Q: What does HSE06 on r2SCAN geometries give for a metal with a share of the trapped electrons at an O vacancy (charge 0) in amorphous In-Ga-Zn oxide (In:Ga:Zn = 5:1:6) (remark: such values missed their lab check, which had only other elements; a learned potential made the glass; some sites may ionize in a larger cell; some sites include a lasting rearrangement of the glass)?
A: The unsigned ¹¹⁵In QCC (C_Q), avg. of the 3 sites with In–O CN of 5 is 218 MHz.

Task: estimate the HSE06 on r2SCAN geometries result for the metal atom (of those within 4 Å) whose 1s level changes most at interstitial H (charge +1) in low-density non-crystalline InGaZnO4 (mass density 5.24 g/cm³) (remark: such values missed their lab check, which had only other elements; a learned potential made the glass; most sites include a lasting rearrangement of the glass).
Answer: average absolute ¹¹⁵In quadrupole coupling constant C_Q over 7 sites occupied by In 261 MHz, ¹¹⁵In nuclear quadrupole coupling constant C_Q (absolute value, minimum over 7 indium sites) 157 MHz, ¹¹⁵In nuclear quadrupole coupling constant C_Q (absolute value, maximum over 7 indium sites) 378 MHz and 1σ width of the distribution of indium-115 quadrupolar coupling (C_Q) magnitudes over 7 In sites 64 MHz

Task: estimate the LAK on r2SCAN geometries result for the metal atom (of those within 4 Å) whose 1s level changes most at an O vacancy (charge +2) in amorphous In2O3 (remark: such values missed their lab check, which had only other elements; a learned potential made the glass; some sites aren't minima in HSE06; some sites include a lasting rearrangement of the glass).
Answer: average absolute ¹¹⁵In quadrupole coupling constant C_Q over 29 sites occupied by In 254 MHz, ¹¹⁵In nuclear quadrupole coupling constant C_Q (absolute value, minimum over 29 indium sites) 107 MHz, ¹¹⁵In nuclear quadrupole coupling constant C_Q (absolute value, maximum over 29 indium sites) 379 MHz, 1σ width of the distribution of indium-115 quadrupolar coupling (C_Q) magnitudes over 29 In sites 73 MHz, unsigned ¹¹⁵In QCC (C_Q), avg. of the 6 sites with In–O CN of 4 269 MHz and unsigned ¹¹⁵In QCC (C_Q), avg. of the 21 sites with In–O CN of 5 261 MHz

Task: estimate the HSE06 on r2SCAN geometries result for a metal with a share of the trapped electrons at interstitial H (charge -1; with two electrons trapped on metals) in a-In-Zn-O (cation ratio In:Zn = 1:1) (remark: such values missed their lab check, which had only other elements; a learned potential made the glass; most sites may ionize in a larger cell; some sites aren't minima in HSE06; most sites include a lasting rearrangement of the glass; most sites are probably less stable than at charge +1).
Answer: unsigned ¹¹⁵In QCC (C_Q), avg. of the 7 sites with In–O CN of 5 252 MHz

Task: estimate the r²SCAN result for a metal with a share of the trapped electrons at an O vacancy holding one H (charge -1; with two electrons trapped on metals) in amorphous 3:1:1 indium-gallium-zinc oxide (remark: such values missed their lab check, which had only other elements; a learned potential made the glass; most sites may ionize in a larger cell; some sites include a lasting rearrangement of the glass; most sites are probably less stable than at charge +1).
Answer: average absolute ¹¹⁵In quadrupole coupling constant C_Q over 33 sites occupied by In 269 MHz, ¹¹⁵In nuclear quadrupole coupling constant C_Q (absolute value, minimum over 33 indium sites) 64 MHz, ¹¹⁵In nuclear quadrupole coupling constant C_Q (absolute value, maximum over 33 indium sites) 505 MHz, 1σ width of the distribution of indium-115 quadrupolar coupling (C_Q) magnitudes over 33 In sites 87 MHz, unsigned ¹¹⁵In QCC (C_Q), avg. of the 7 sites with In–O CN of 3 284 MHz and unsigned ¹¹⁵In QCC (C_Q), avg. of the 21 sites with In–O CN of 4 273 MHz

Task: estimate the LAK on r2SCAN geometries result for the nearest metal to an H on metal at an O vacancy holding two H (charge 0) in amorphous In-Ga oxide (In:Ga = 1:1) (remark: such values missed their lab check, which had only other elements; a learned potential made the glass; some sites include a lasting rearrangement of the glass).
Answer: average absolute ¹¹⁵In quadrupole coupling constant C_Q over 7 sites occupied by In 263 MHz, ¹¹⁵In nuclear quadrupole coupling constant C_Q (absolute value, minimum over 7 indium sites) 170 MHz, ¹¹⁵In nuclear quadrupole coupling constant C_Q (absolute value, maximum over 7 indium sites) 436 MHz and 1σ width of the distribution of indium-115 quadrupolar coupling (C_Q) magnitudes over 7 In sites 97 MHz

Task: estimate the r²SCAN result for a metal with a share of the trapped electrons at an O vacancy holding one H (charge -1; with two electrons trapped on metals) in amorphous 2:1:1 indium-gallium-zinc oxide (remark: such values missed their lab check, which had only other elements; a learned potential made the glass; most sites may ionize in a larger cell; some sites aren't minima in HSE06; some sites include a lasting rearrangement of the glass; most sites are probably less stable than at charge +1).
Answer: average absolute ¹¹⁵In quadrupole coupling constant C_Q over 33 sites occupied by In 262 MHz, ¹¹⁵In nuclear quadrupole coupling constant C_Q (absolute value, minimum over 33 indium sites) 152 MHz, ¹¹⁵In nuclear quadrupole coupling constant C_Q (absolute value, maximum over 33 indium sites) 376 MHz, 1σ width of the distribution of indium-115 quadrupolar coupling (C_Q) magnitudes over 33 In sites 63 MHz, unsigned ¹¹⁵In QCC (C_Q), avg. of the 8 sites with In–O CN of 3 251 MHz and unsigned ¹¹⁵In QCC (C_Q), avg. of the 14 sites with In–O CN of 4 277 MHz

Q: What does r²SCAN give for the nearest metal to an H on metal at an O vacancy holding one H (charge -1; with two electrons trapped on metals) in amorphous 2:3:1 indium-gallium-zinc oxide (remark: such values missed their lab check, which had only other elements; a learned potential made the glass; most sites are probably less stable than at charge +1)?
A: The average absolute ¹¹⁵In quadrupole coupling constant C_Q over 5 sites occupied by In is 329 MHz, the ¹¹⁵In nuclear quadrupole coupling constant C_Q (absolute value, minimum over 5 indium sites) is 192 MHz, the ¹¹⁵In nuclear quadrupole coupling constant C_Q (absolute value, maximum over 5 indium sites) is 446 MHz and the 1σ width of the distribution of indium-115 quadrupolar coupling (C_Q) magnitudes over 5 In sites is 93 MHz.